MnFe2Ni (space group I4/mmm), neutral Fe-on-Ni antisite, 36-atom cell | PBEsol (remark: doubtful) | density of states within about 0.4 eV of the Fermi level: 1.037 states/eV per atom | spin polarisation near the Fermi level: -20.40 % | net spin moment of the cell: 17.05 μB | largest spin moment on one atom: 2.298 μB
ZnSi<sub>2</sub>O<sub>5</sub> (space group Cmcm) | rigid-ion Morse (force field) (remark: doubtful: it relaxed to a cell whose proportions differ from the given one's by over 8%; without LO-TO splitting) | highest zone-center phonon: 939 cm⁻¹
ZrAu<sub>2</sub> (space group I4/mmm), (110) surface, 12.5 Å film | optB86b-vdW | density of states within about 0.2 eV of the Fermi level: 0.538 states/eV per atom
LiYbPb (space group P-6m2), (11-20) surface, 9.7 Å film | MACE-MPA-0 (machine-learned potential) | surface energy: 0.69 J/m²
Ga<sub>2</sub>STe<sub>2</sub> (space group Imm2), neutral Ga-on-Te antisite (GaTe), 35-atom cell | r²SCAN | mean outward shift of the defect site's first shell of neighbours: -0.022 Å | largest shift of a host atom: 0.195 Å
Sr3Ca4 (space group I4/mmm), (001) surface, 15.1 Å film | PBEsol | surface energy: 0.40 J/m²
Zn26FeSe27 (space group F-43m) | r2SCAN+rVV10 | theoretical widest gap near the Fermi level: 0.949 eV | theoretical gap between filled and empty levels: 0.000 eV
BaPdP (space group I4<sub>1</sub>md), (100) surface, 8.7 Å film | r²SCAN | surface energy: 0.82 J/m²
CuAlSe<sub>2</sub> (space group P4<sub>2</sub>/m), Zn atom occupying a Cu lattice site (ZnCu), 1 in 8 | r2SCAN+D3(BJ)-ATM (remark: doubtful: it includes the strain energy of another functional's geometry) | substitution energy: 1.08 eV
LuTi<sub>2</sub>Ir<sub>2</sub> (space group Fmmm) | HSE06 | volume: 18.8 Å³ per atom
CuInCrS<sub>4</sub> (space group Imma), Fe atom occupying a Cu lattice site (FeCu), 1 in 4 | HISS | density of states within about 0.4 eV of the Fermi level: 0.085 states/eV per atom | spin polarisation near the Fermi level: 93.11 % | net spin moment of the cell: 15 μB | largest spin moment on one atom: 3.982 μB
Ta<sub>5</sub>Mo<sub>2</sub> (space group C2/m), (001) surface, 7.2 Å film | r²SCAN | work function: 3.72 eV
AlBP<sub>2</sub> (space group Pmn2<sub>1</sub>), (100) surface, 5.2 Å film | PBEsol | electron affinity: 4.97 eV
LaAg4Zn (space group F-43m), Sr substituting for La, 1 in 4 | PBEsol | density of states within about 0.4 eV of the Fermi level: 0.472 states/eV per atom
Y<sub>6</sub>ScGaN<sub>8</sub> (space group R-3m), neutral Y vacancy (VY) (site 2 of 3), 48-atom cell | r²SCAN (remark: doubtful: the moment doesn't fit the electron count, so bands are partly filled on this k-mesh) | net spin moment of the cell: 2.28 μB | largest spin moment on one atom: 0.313 μB
SnSb<sub>2</sub>Te<sub>4</sub> (space group R-3m), Pt atom occupying a Sb lattice site (PtSb), 25% Pt | AK13 | theoretical gap between filled and empty levels: 0.000 eV